Computed values

Q: What does DFT-PBEsol give for EuGe2-type calcium disilicide (remark: doubtful: it includes the strain energy of another functional's geometry)?
A: The formation energy is -0.40 eV per atom.
Experimentally, CaSi2 (C12, R-3m) has a formation enthalpy of -151 kJ/mol, or -0.522 eV/atom (298 K).

Q: What does DFT-PBEsol give for the (001) surface of MnP-type NiSi (Pnma) (14.0 Å film) (remark: doubtful: it includes the strain energy of another functional's geometry)?
A: The surface energy σ is 2.09 J/m².